DFT-HSE06 gives the (110) β-boric oxide surface (outermost layer BO, subsurface O, from the bulk band edges) an IP of 9.23 eV.

DFT-r2SCAN gives the (10-1) MgGe(PO4)2 surface (No. 12) (outermost layer O, subsurface 3 O, from the bulk band edges) an IP of 8.83 eV.

PBE0 predicts that a N-on-O substitution complexed with the Na interstitial in alpha-quartz silicon dioxide (No. 154) (remark: the host may rearrange around N_O–Na_i(-2); some electrons of N_O–Na_i(-2) may be the host's own) has a (-2/0) thermodynamic transition level above the valence band edge of 7.91 eV.

r²SCAN+rVV10 with HSE06 band edges predicts that a Cr-on-Mg substitution in MgCd2Se2S (No. 36) (in the growth limit that most favours this defect) has a formation energy at the VBM for charge state +2 of -0.74 eV, a formation energy at the VBM for charge state +1 of -0.45 eV, a formation energy at the VBM for charge state 0 of 0.75 eV and a formation energy at the VBM for charge state -1 of 3.16 eV.

r²SCAN with HSE06 band edges predicts that a Ta-site vacancy in KTaS5 (No. 14) (Wyckoff position 4e at (0.04, 0.07, 0.74)) (remark: further charges may be stable) has a number of unpaired spins in charge state +1 of 0.00 and a number of unpaired spins in charge state 0 of 1.

r²SCAN+rVV10 predicts that BS (boron monosulfide) (No. 166) has a layer height h from lowest to highest nucleus of 3.37 Å, a monolayer strain on release from the crystal of 0.0 %, an interlayer d-spacing of the bulk of 6.82 Å and a d_min (interlayer, atom to atom) of 3.87 Å.

r²SCAN with HSE06 band edges predicts that a Sn-site vacancy in spinel tin(IV) nitride (No. 227) (on the 16d position, fractional coordinates 0.5, 0.5, 0.5) (remark: further charges may be stable) has a (+3/+4) thermodynamic transition level above the valence band edge of 0.49 eV, a (+3/+4) thermodynamic transition level below the conduction band edge of 1.15 eV, a (+2/+3) thermodynamic transition level above the valence band edge of 0.62 eV, a (+2/+3) thermodynamic transition level below the conduction band edge of 1.01 eV, a (0/+2) thermodynamic transition level above the valence band edge of 1.49 eV and a (0/+2) thermodynamic transition level below the conduction band edge of 0.15 eV.

r²SCAN+rVV10 with HSE06 band edges predicts that a Cd self-interstitial in MgCdTe2 (No. 8) (remark: further charges may be stable) has a number of unpaired spins in charge state +2 of 0.00, a number of unpaired spins in charge state +1 of 1 and a number of unpaired spins in charge state 0 of 0.00.

r²SCAN with HSE06 band edges predicts that interstitial H in Sr(SCN)2 (C2/c) (in the growth that favours it most) has an E_form (EF at midgap) of 2.04 eV.

DFT-HSE06 predicts that a C-on-O substitution in SrTe3O8 (No. 84) (Wyckoff site 8k, x = 0.19, y = 0.59, z = 0.19) has a (+2/+4) thermodynamic transition level above the valence band edge of 0.90 eV, a (+2/+4) thermodynamic transition level below the conduction band edge of 2.83 eV, a (0/+2) thermodynamic transition level above the valence band edge of 2.28 eV and a (0/+2) thermodynamic transition level below the conduction band edge of 1.45 eV.

DFT-r2SCAN gives the (10-11) GaRhF6 surface (No. 148) (outermost layer half a layer of Ga, subsurface F, from the bulk band edges) an electron affinity (EA) of 4.83 eV.

r²SCAN with HSE06 band edges predicts that a vanadium-on-Cu substitution in YCuOSe (No. 129) has a PL FWHM (300 K, hole capture, initial charge 0) of 0.41 eV.

DFT-r2SCAN gives the (101) surface of TiO(SO4)·H2O (P212121) (ending in half a plane of O over 2 O and O) a specific surface energy of 0.45 J m-2.

r²SCAN with HSE06 band edges predicts that the C interstitial in HfO2 (hafnium dioxide) (No. 137) (in the growth limit that most favours this defect) has an E_form (EF at midgap) of 4.46 eV.

r²SCAN+rVV10 gives Li2TeCl6 (No. 162) a layer exfoliation energy of 11.1 meV/Å², an exfoliation energy per atom of 43 meV per atom and an IE (monolayer) of 7.58 eV.

DFT-r2SCAN gives a neutral P-site vacancy in TlCuPO4 (No. 15) (P-rich regime) a defect formation enthalpy ΔHf of 11.08 eV.

DFT-HSE06 predicts that the (111) Ba2SrCaSe4 surface (No. 10) (outermost layer Ba2SrCaSe4, subsurface Ba2SrCaSe4, from the bulk band edges) has an electron affinity (EA) of 2.15 eV.

r²SCAN with HSE06 band edges predicts that a N-on-S substitution in BaAl4S7 (No. 31) (site multiplicity 4, Wyckoff letter b, coordinates 0.25, 0.17, 0.03) (remark: further charges may be stable) has a number of unpaired spins in charge state 0 of 1 and a number of unpaired spins in charge state -1 of 0.00.

r²SCAN with HSE06 band edges predicts that O vacancy in CaZrV2O8 (I-4m2) (site 8i at 0.32 0 0.06) (remark: further charges may be stable) has a number of unpaired spins in charge state +2 of 0.00, a number of unpaired spins in charge state +1 of 1 and a number of unpaired spins in charge state 0 of 0.00.

r²SCAN with HSE06 band edges gives N on Se's site in CuGa3As2Se2 (P-4m2) a number of unpaired spins in charge state 0 of 1 and a number of unpaired spins in charge state -1 of 0.00.

r²SCAN with HSE06 band edges gives a F self-interstitial in CsBF4 (cesium fluoroborate) (No. 62) a zero-phonon transition energy for electron capture by the q = 0 defect of 6.33 eV, a Franck-Condon shift dFC for capture of an electron by a center of charge 0 of 2.54 eV, an emission peak energy for radiative electron capture in charge state 0 of 3.79 eV and an emission linewidth at 300 K for electron capture by the 0 charge state of 0.97 eV.

DFT-HSE06 predicts that the (0001) surface of Na3As (P63/mmc) (ending in Na over NaAs, from the bulk band edges) has an electron affinity (EA) of 2.21 eV.

DFT-r2SCAN gives the (10-10) surface of YAlCO (P63mc) (ending in half a plane of Al2O2 over YC) a specific surface energy of 1.34 J m-2.

DFT-HSE06 predicts that antisite Zn on the As sublattice in Zn4O(AsO4)2 (No. 14) (Wyckoff position 4e at (0.34, 0.5, 0.73)) has a (-3/-2) thermodynamic transition level above the valence band edge of 1.93 eV and a (-3/-2) thermodynamic transition level below the conduction band edge of 1.88 eV.